We ran DFT-r2SCAN on barium strontium tin oxide (BaSr2SnO) (space group P4/mmm) and found that its calculated VBM–CBM gap is 0.00 eV.
When scandium silver chromium oxide (ScAgCr2O8) (space group I-4m2) (at 5 GPa) is calculated with TASK, the calculated VBM–CBM gap is 0.90 eV.
When Fe5Sn (space group Cmmm) (on the lattice of Fe5Ge) is calculated with DFT-r2SCAN, the calculated VBM–CBM gap is 0.00 eV.
We ran DFT-HSE06 on Ga2HgS2Se2 (space group C2) and found that its calculated VBM–CBM gap is 2.16 eV.
When aluminum boride (AlB2) (space group P6/mmm) (+1% uniaxial strain along [0001]) is calculated with HISS, the calculated VBM–CBM gap is 0.00 eV.
When Ag2AsS3 (space group Imm2) (-4.5% biaxial strain in the (100) plane) is calculated with DFT-PBEsol, the calculated VBM–CBM gap is 0.00 eV.
We ran r2SCAN+D4 on Ca2SiO4 (space group Fddd) and found that its calculated VBM–CBM gap is 4.99 eV.
Experiment gives unstrained ZnS (zincblende, F-43m) a band gap of 3.8 eV (direct). We ran r2SCANh on zinc-blende ZnS (space group F-43m) (-1% uniaxial strain along [001]) and found that its calculated VBM–CBM gap is 3.36 eV.
When SrCaBr2 (space group R-3m) (+3% uniaxial strain along [1-100]) is calculated with BLYP, the calculated VBM–CBM gap is 0.00 eV.
We ran optB88-vdW on CdZn5S2Se4 (space group P1) and found that its calculated VBM–CBM gap is 1.24 eV.
In experiments on CuAlS2 (chalcopyrite, I-42d), the band gap is 3.46 eV. When copper aluminum sulfide (CuAlS2) (space group P63/mmc) is calculated with DFT-r2SCAN, the calculated VBM–CBM gap is 1.74 eV.
We ran M06-SX on Au2GeSTe2 (space group P3m1) and found that its calculated VBM–CBM gap is 0.00 eV.